Simulation summary

Crystal; Space group; experimental value; Method; Result
Na3HTe; No. 221; -; r2SCAN+rVV10; "calculated density 3.17 g/cm^3; E_hull (compound itself excluded from the hull) -19 meV per atom; crystal binding energy relative to isolated atoms 2.45 eV/atom"
Al2SbAs; No. 160; -; optB86b-vdW; "calculated density 3.96 g/cm^3; E_hull (compound itself excluded from the hull) 40 meV per atom"
HgZnCr2O8; No. 12; -; r2SCAN+rVV10; "calculated density 5.26 g/cm^3; E_hull (compound itself excluded from the hull) 1 meV per atom; crystal binding energy relative to isolated atoms 4.31 eV/atom"
Sr2In; No. 62; -; r²SCAN; "calculated density 4.08 g/cm^3; E_hull (compound itself excluded from the hull) 7 meV per atom; crystal binding energy relative to isolated atoms 2.42 eV/atom; density of states at the Fermi energy 0.92 per eV per atom"
Ra2CaCl6; Immm; -; r2SCAN+rVV10; "calculated density 4.15 g/cm^3; E_hull (compound itself excluded from the hull) 56 meV per atom; crystal binding energy relative to isolated atoms 4.35 eV/atom"
KAl(CN2)2; No. 140; -; r²SCAN; "calculated density 2.00 g/cm^3; E_hull (compound itself excluded from the hull) 7 meV per atom; crystal binding energy relative to isolated atoms 5.45 eV/atom"
LiCaF3; No. 221; -; PBEsol; calculated density 3.42 g/cm^3
NiMnF6; No. 148; -; r²SCAN; "calculated density 4.14 g/cm^3; E_hull (compound itself excluded from the hull) -83 meV per atom; crystal binding energy relative to isolated atoms 4.17 eV/atom"
Ti4NbTc; No. 12; -; PBEsol; "calculated density 6.58 g/cm^3; density of states at the Fermi energy 1.52 per eV per atom"
MoO3; Cmcm; MoO3 (rhombic, Pnma): density 4.7 g/cm³, cohesive energy 5.5367 eV per atom (0 K); r2SCAN+rVV10; "calculated density 4.23 g/cm^3; E_hull (compound itself excluded from the hull) 17 meV per atom; crystal binding energy relative to isolated atoms 5.71 eV/atom"
MoCrB2; No. 119; -; r²SCAN; "calculated density 7.45 g/cm^3; E_hull (compound itself excluded from the hull) 16 meV per atom; crystal binding energy relative to isolated atoms 5.83 eV/atom; density of states at the Fermi energy 0.30 per eV per atom"
BaCu2; No. 191; -; PBE; "calculated density 5.82 g/cm^3; E_hull (compound itself excluded from the hull) 21 meV per atom; crystal binding energy relative to isolated atoms 3.01 eV/atom; density of states at the Fermi energy 0.45 per eV per atom"
Tl2PbHfS4; No. 15; -; r2SCAN+rVV10; "calculated density 7.59 g/cm^3; E_hull (compound itself excluded from the hull) -9 meV per atom; crystal binding energy relative to isolated atoms 4.41 eV/atom"
LuYRh2; No. 225; -; PBEsol; "calculated density 10.41 g/cm^3; density of states at the Fermi energy 0.41 per eV per atom"
ScVGe; No. 129; -; r²SCAN; "calculated density 5.48 g/cm^3; crystal binding energy relative to isolated atoms 4.88 eV/atom; density of states at the Fermi energy 0.477 per eV per atom"
LaIrB; No. 109; -; PBE; "calculated density 10.39 g/cm^3; E_hull (compound itself excluded from the hull) 187 meV per atom; crystal binding energy relative to isolated atoms 6.44 eV/atom; density of states at the Fermi energy 0.53 per eV per atom"